Computed values

non-crystalline InGaZnO4, In atom (neighbours O at 2.05, 2.14, 2.15 and 2.44 Å; H at 1.81 Å; nearest metal Zn at 3.11 Å; 1.81 Å from the defect) at an O vacancy holding one H (charge 0; as H on metal; the missing O was bonded to 2 In and 1 Zn; nearest metals In at 1.9 Å, In at 2.2 Å, Zn at 2.4 Å, Ga at 3.4 Å and Ga at 3.6 Å) | HSE06 on r²SCAN geometries (remark: a learned potential made the glass; it may ionize in a larger cell; this form is never the stable one in HSE06) | s-like net spin within the atom's PAW radius 0.051 electrons | p-orbital spin population in the atom's PAW sphere 0.036 electrons | net spin of d character in the atom's projector augmented-wave sphere 0.003 electrons
SiO2(101) (α-cristobalite, single SiOH: 4.9 nm⁻²), C atom (in C7H15N2, which has no bond to the surface; bonded to N and 2 C; one of 2 alike) of reacted N,N'-dimethyl-2,4-pentanediimine (enamine) (turned into C7H15N2 (with H from the slab, with no bond to the surface)), 0.61 nm⁻² coverage | r²SCAN ΔSCF on r²SCAN+rVV10 geometries (remark: not checked against measurements; other products may be lower) | core-level C 1s binding-energy shift (relative to C bonded to N and 2 C in gaseous Hnacnac, 1.34, 1.38 and 1.50 Å from its heavy neighbours) 1.26 eV | initial-state part of the C 1s shift (relative to C bonded to N and 2 C in gaseous Hnacnac, 1.34, 1.38 and 1.50 Å from its heavy neighbours) 1.88 eV | final-state (screening) part of the C 1s shift (relative to C bonded to N and 2 C in gaseous Hnacnac, 1.34, 1.38 and 1.50 Å from its heavy neighbours) -0.62 eV